With HSE06 ΔSCF on r²SCAN+rVV10 geometries, we obtain for an F atom (in F6W; bonded to W, and to 2 Zn of the surface) of reacted WF6 (split into F5W (on O and Zn) and F (on Zn)) on fluorinated wurtzite ZnO(10-10), with 11.9 F per nm² (coverage 0.75 per nm²) (remark: not checked against measurements; the surface is metastable, as it has a lower form; other products may be lower) a core-level F 1s binding-energy shift (relative to F bonded to W in gaseous WF6) of -1.25 eV.
With DFT (PBEsol), we obtain for the band of the antisymmetric B-Cl stretch of Cl bonded to B (one mode per cell) at the reacting site after the step BCl3(g) → BCl2* + Cl* (at two bonded surface atoms (bare Si and bare Si)) on Si(110) with adsorbed H covering the rest of the surface (1.3 nm² surface cell) (remark: not checked against measurements; the product may have lower forms; rough, from few k-points) an infrared intensity (per cell, summed over both in-plane directions) of 280 km/mol.
With HSE06 at r²SCAN's lattice, we obtain for a complex of silicon substituting for hafnium and strontium substituting for hafnium (SiHf–SrHf) in o-HfO2 [No. 29] (charge -2, C1 symmetry, local vibrational mode: the 3rd highest of 3, mainly a stretch of O-Si) (remark: its lab check passed, but had no case like this; may lie within the host's longitudinal optical band) a harmonic wavenumber of 829 cm-1.
Calculations on an O atom (of a hydroxyl; neighbours Ga at 1.90 Å (which has 5 O), In at 2.09 Å (6 O); H at 0.983 Å; 0.98 Å from the defect) at interstitial H (charge +1; as a hydroxyl; nearest metals Ga at 2.5 Å, Ga at 2.6 Å, Ga at 2.6 Å, Zn at 2.7 Å and In at 2.8 Å) in amorphous mixed oxide of indium, gallium and zinc in the atomic proportions 2:3:1 (broadened by 1 eV, energy scale aligned to the experimental peak of ZnO) with r²SCAN with a full core hole (remark: not checked against measurements; a learned potential made the glass) yield a peak cross-section of the O K-edge absorption (1st of 2 peaks) of 0.78 Mb and a peak cross-section of the O K-edge absorption (2nd of 2 peaks) of 1.16 Mb.
Calculations on a Cl atom (in ClMoO2; bonded to Mo) of the adsorbed product of the step Ge-H* + MoO2Cl2 → Ge-MoO2Cl* + HCl on Ge(111), with one H on each top Ge atom (coverage 0.80 per nm²) with r²SCAN ΔSCF on r²SCAN+rVV10 geometries (remark: its lab check passed, but had no case like this; the product may have lower forms; less sure, as electrons probably drifted into a level that the hole pulls down) yield a core-level Cl 2p3/2 binding energy (from the vacuum level of the adsorbate-free surface, calibrated to one measured line) of 204.00 eV.
With RPBE//rev-vdW-DF2, we obtain for Hf(HBr)NBr2 adsorbed on HfN(100) exposing both Hf and N atoms (remark: the same calculation in rev-vdW-DF2 missed its lab check) a formation energy (against Hf(s), HBr(g), NH3(g) and H2(g)) of -4.35 eV.
Calculations on the reaction Ir(MeCp)(cod)* → Ir(cyclo[CCH2CH2CHCHCH2CH2CH])(MeCp)* + H* on Ir(111) precovered with 5.0 O per nm² (1.61 nm² cell, cod: 1,5-cyclooctadiene) with harmonic transition-state theory on optB88-vdW//rev-vdW-DF2 (remark: the same calculation in rev-vdW-DF2 missed its lab check on clean surfaces' barriers; an adsorbate's ring lies on the surface, and has nearly left its metal) yield a log10 of the backward rate constant in s⁻¹ (300 °C, per site at unit coverages) of -6.0.
With DFT (r2SCAN), we obtain for O_i near the a-HfO2/a-InGa3Zn2O8 interface (0.1 Å into the amorphous HfO2 from interface 2, bonded to 1 Hf + 2 O at charge +2, bonded to 2 Hf + 1 In at charge -2, Fermi level at the VBM of amorphous InGa3Zn2O8, against O2 molecules) (remark: one site in one model; not converged with the cell's size; not checked against measurements) a formation energy (charge -2) of 2.27 eV.
With DFT (r2SCAN), we obtain for a Ga atom (bonded to 5 O at 1.82 to 1.96 Å) in amorphous In-Ga oxide (In:Ga = 1:5) (defect-free, quenched sample 5) (remark: such values missed their lab check; a learned potential made the glass) a quadrupole coupling C_Q of ⁷¹Ga of 17.1 MHz and a field-gradient asymmetry η of 0.75.
With RPBE on rescaled r²SCAN geometries, we obtain for the Cu-Cu pair (Cu on Mo's site) in Mo [Im-3m] (108-site supercell, 3.24 Å apart, on lattice sites 3.15 Å apart, sharing 4 host neighbours) (remark: the same calculation in r2SCAN missed its lab check on indium's pairs in Cu and Ag) a binding energy (positive if they attract) of -0.031 eV.
With DFT (r2SCAN), we obtain for the Ru_Co + O_i defect complex in Co [No. 225] (108-site supercell, 3.97 Å separation, 1 shared host neighbour, O coordinated by 6 Co, parallel moments) a shortest O-Co distance of 1.92 Å.
With r²SCAN+rVV10, we obtain for the band of the antisymmetric Ti-O stretch of OH bonded to three Ti (8 modes per cell) on O-terminated TiN(111) (a full O layer at the next N sites) with H on 1/3 of the O atoms (0.9 nm² surface cell) (remark: not checked against measurements; an idealized termination) an infrared intensity (per cell, field normal to the surface) of 0.0 km/mol.
With optB86b-vdW on r²SCAN geometries, we obtain for palladium diffusion via vacancies in W2C [No. 162] (substitutional on the W site, paired with V_W) (remark: not checked against measurements) a solute-vacancy binding energy (positive if they attract) of 0.27 eV.
Calculations on H interstitial close to the Si(111)/Si3N4 interface (0.9 Å into the amorphous Si3N4 from interface 1, bonded to 1 N at charge +1, bonded to 1 N at charge -1, Fermi level at the VBM of Si, against H2 molecules) with hybrid DFT (HSE06) (remark: one site in one model; not checked against measurements) yield a formation energy (charge +1) of -1.19 eV.
With r²SCAN ΔSCF, we obtain for an O atom (bonded to 1 Al at 1.83 Å and 2 Hf at 2.02 to 2.19 Å; bonded to the added Al; 1.9 Å into the monoclinic HfO2(010) from the electrode's outer plane) at Al on Ti's site (in the electrode's outer plane) in a stack of monoclinic HfO2(010) slab contacted on both sides by TiN(001), with a surplus of 7.5 O atoms nm⁻² (remark: atoms' shifts narrowly missed their lab check; one small model of the interface; the oxide's binding energies are probably too high) a core-level O 1s binding energy (from the Fermi level, calibrated to one measured line) of 530.15 eV.
With LAK on r²SCAN geometries, we obtain for an O atom (bonded to 3 In; 3.07 Å from the defect) at an O vacancy holding one H (charge -1; as H on metal; the missing O was bonded to 2 In and 1 Ga; nearest metals In at 1.6 Å, Ga at 1.8 Å, In at 2.2 Å, In at 3.5 Å and In at 3.5 Å) in a-InGaO (In:Ga = 2:1) (remark: such values missed their lab check; a learned potential made the glass; it may ionize in a larger cell; metals trap two of the electrons, and in HSE06 such forms are almost never as stable as charge +1) a quadrupole coupling C_Q of ¹⁷O of 2.56 MHz.
Calculations on La diffusion along the coincidence interface between Rh (111) and the Al-terminated (0001) face of α-Al2O3 (3:1 coincidence cell, rotation angle 30°, Al2O3 strained by -2.2% and -2.2%) with DFT (PBEsol) (remark: the same calculation in r2SCAN missed its lab check; an idealized interface; the cell's two interfaces act on each other across the thin layer) yield a segregation energy from its most stable site in bulk Rh (negative if bound) of -2.99 eV.
Calculations on the second transition state in the aqueous cleavage of the Ge-O bond of Ge(GeH3)(OH)2-OGeH3 (a cluster model of germanium's native oxide) by acid hydrolysis with H3O⁺ (3 further explicit waters, etchant at 1 mol/L, associative path; at this point: Ge-O breaks and H transfer) with ωB97M-V/SMD//B3LYP-D4 yield a Ge-O Wiberg bond order (bond to the leaving group) of 0.24, an intrinsic atomic orbital charge on the central Ge of 1.32 e and an intrinsic atomic orbital charge on the leaving O of -0.80 e.
With DFT (r2SCAN), we obtain for cobalt substituted for titanium at the coherent interface between C54-phase TiSi2(001) and oxygen-terminated alpha-quartz SiO2(0001) (substituting on the most open Ti site, one solute atom per 0.59 nm², matched at 1:1 surface cells, rotated by 0.1°, SiO2 strained by -2.9% and -3.4%, with a the shortest axis and c the longest) (remark: not checked against measurements; an idealized interface, with no sites tried inside the SiO2) a segregation energy from a substitutional site in bulk TiSi2 (negative if bound) of -0.92 eV.
With rev-vdW-DF2, we obtain for iodine adatom on C2H5-precovered ruthenium (0001) (5.9 × 10¹⁴ C2H5 per cm²) (supercell area of 1.02 nm²) a net Bader charge on the adsorbate of -0.20 e, a work function change on adsorption of 0.22 eV and a highest harmonic wavenumber of the adsorbate of 127 cm-1.
Calculations on hydrolytic cleavage of the aluminum–nitrogen bond of the AlN model compound AlF2(H2O)-NHAl(OH)2(H2O) by H3O⁺ in aqueous acid (3 more waters included explicitly, 1 mol dm⁻³ etchant, proceeds by hydrolysis) with B3LYP-D4/C-PCM (remark: this method missed its lab check; the metal has fewer neighbors than in many solids, so may react far more easily than its film; the metal may hold too few waters; ωB97M-V's barriers on metals are below measured ones; forms with a further bridge, which can be much lower, were left out) yield a Gibbs energy rise at 25 °C (between the two points that set ωB97M-V's barrier) of 52.0 kJ/mol.
Calculations on a complex of magnesium substituting for titanium and an oxygen monovacancy (MgTi–VO) in rutile TiO2 (charge +1, spin 1/2, about C1 symmetry, nucleus: Ti with 6 O at 1.87 to 2.10 Å, 4.54 Å from the atom with the most spin, mean of 2 alike) with hybrid DFT (HSE06) (remark: this charge is never the stable one) yield an isotropic ⁴⁷Ti hyperfine coupling a of -0.18 MHz, an axial ⁴⁷Ti hyperfine coupling b (A∥ = a + 2b) of -0.23 MHz, a quadrupole coupling eQVzz/h of ⁴⁷Ti of -19.6 MHz, a field-gradient asymmetry η of 0.71, a net spin on the atom (in its Voronoi cell) of 0.000 electrons and a net p spin on the atom (in its PAW sphere) of 0.001 electrons.
With r²SCAN+rVV10, we obtain for the etch step (*N)SiF3 + HF(g) + HF(g) → *NH + HF(g) + SiF4(g) (HF breaking the last Si-N back bond, with a second HF as the proton's relay; once the site has reacted with 2 HF) on β-Si3N4(0001) with 6.0 OH and 6.0 NH per nm² (1.50 nm² cell) (remark: the adsorbed state has already changed a bond; the surface is metastable, as it has a lower form) a zero-point correction to the activation barrier (from the adsorbed state) of -0.08 eV and a zero-point correction to the co-adsorption energy of both molecules before reaction of 0.16 eV.
With HSE06-D3(BJ) on r²SCAN+rVV10 geometries, we obtain for a bilayer of HfSSe (Se-Hf-S from the bottom) on HfSSe (S-Hf-Se from the bottom) in AbC CbA stacking (atomic planes listed from the bottom, A/B/C for anions and a/b/c for cations) (remark: not checked against measurements; sensitive to the layer spacing, which this method didn't relax) an energy relative to AbC AcB stacking of 113.11 meV per unit cell.